Task: estimate the binary-encounter-Bethe (BEB) theory on G0W0 levels//ωB97X-D3(BJ) result for gaseous Ge2 (name: digermanium) (remark: this method missed its lab check).
Answer: maximum total electron ionization cross section σ_max 9.57 Å²

Task: estimate the r²SCAN result for interstitial hydrogen near the interface of amorphous Al2O3 on (-201) β-Ga2O3 (0.2 Å into the β-Ga2O3 from interface 1, bonded to 1 O at charge +1, bonded to 3 Al at charge -1) (remark: one site in one model; a metastable level in HSE06; the same calculation in HSE06 missed its lab check).
Answer: defect transition energy (0/-1) measured upward from the top of the β-Ga2O3 valence band 1.99 eV

Task: estimate the RPBE//rev-vdW-DF2 result for SiCl4* dissociation to SiCl3* and Cl* on the Ni/Si-terminated NiSi(111) surface at a preadsorbed Ni coverage of 7.8 nm⁻² (supercell area of 1.16 nm²) (remark: DFT didn't follow the whole path; the reactant is unbound in this method, so this means little).
Answer: E_TS − E_IS, with the adsorbed reactant as initial state 0.19 eV

Task: estimate the CCSD(T) with measured sublimation enthalpies result for the reaction Rh(hfac)(CO)2(g) + 9/2 H2(g) + 3/2 O2(g) → Rh(s) + CF3CHO(g) + CO2(g) + 3 CO(g) + CH4(g) + H2O(g) + 3 HF(g) (hfac: hexafluoroacetylacetonate).
Answer: reaction enthalpy at 298 K -8.01 eV